Simulation summary

[r²SCAN+rVV10] MgNi4P2 (R-3m), (11-20) slab, 3.8-Å-thick slab: surface energy per unit area = 1.69 J m-2
[r²SCAN+D3(BJ)] ZrSn2S2Se4 (Cm), 2D slab, thickness 1 layer (remark: doubtful): ionization energy = 6.35 eV
[HSE06] epsilon-tantalum mononitride (P-62m): mean density of states in a window of roughly ±0.4 eV centred on EF = 0.085 states/eV per atom
[PBEsol] MgMoF6 (R-3), neutral Ar interstitial, 32-atom cell, from the pure elements: E_f = 0.77 eV